* SnAl6In2Sb7 (#44), pair in the middle configuration: SCAN+rVV10 (remark: doubtful: the cells may differ in a second way, such as a distortion that only some of them made, so their differences needn't come from the stated change) theoretical largest energy gap near the Fermi level 0.578 eV